V5Si3 in P63/mcm, Cr substituting for V (8-fold site), 1 in 20; DFT (r2SCAN); a 7.073 Å; unit cell dimension c 4.784 Å; average bond length at the dopant site (8 nearest neighbors) 2.427 Å; ΔV/V (per-atom volumes) -0.654 %
Ba2YZrO6 in C2/m, S atom occupying an O lattice site (SO) (5-fold site), 1 in 18; DFT (r2SCAN); a 10.76 Å; b-axis length 6.042 Å; unit cell dimension c 6.114 Å; average bond length at the dopant site (2 nearest neighbors) 2.545 Å; ΔV/V (per-atom volumes) 3.323 %
Fe2P-type Pt2Ge; DFT-PBEsol; a 6.769 Å; unit cell dimension c 3.451 Å; vs lab value: a = 6.67, c = 3.52 Å (C22)
Mg3Ga2Si3N8 in P-4; DFT (r2SCAN); a 4.513 Å; unit cell dimension c 8.478 Å
PtPd2Tl in P4/mmm; DFT (r2SCAN); a 4.114 Å; unit cell dimension c 3.946 Å; crystal density 15.22 g/cc; mean nearest-neighbour distance 2.850 Å; average nearest-neighbor distance around Pt (CN = 12) 2.870 Å
Rb2KTlI4 in P2/m; DFT (r2SCAN); a 8.862 Å; b-axis length 5.114 Å; unit cell dimension c 8.869 Å
Zr3Zn3N in Fd-3m, Li atom occupying a Zn lattice site (LiZn) (6-fold site), 1 in 12; DFT (r2SCAN); a 12.10 Å; average bond length at the dopant site (6 nearest neighbors) 2.576 Å; ΔV/V (per-atom volumes) 0.387 %
Zr2Rh3Si in R-3m, As atom occupying a Si lattice site (AsSi), 1 in 4; DFT (r2SCAN); a 5.321 Å; unit cell dimension c 11.73 Å; average bond length at the dopant site (6 nearest neighbors) 2.542 Å; ΔV/V (per-atom volumes) 0.661 %